- Ta8ZrNb (#2): AM05 (remark: doubtful: it includes the strain energy of another functional's geometry) enthalpy of mixing ΔH_mix from the I4/m end members Ta4Nb and Ta4Zr 12.63 meV/atom